## PbSnZnTe3 in Imm2
PET-OMat-S (machine-learned potential) results
ΔH_f: -0.27 eV atom⁻¹